Calculated properties

Formula  Space group  Method  Remark  Electron effective mass [electron masses]
HfSeH2  No. 160  BLYP  doubtful  0.36
Mg2Cd4Se5Te  No. 156  hybrid DFT (HSE06)  -  0.15
Li2SnMg2Te4  No. 12  DFT (LDA)  doubtful  0.42
NaScIn2Cl6  R3  DFT (r2SCAN)  doubtful  3.19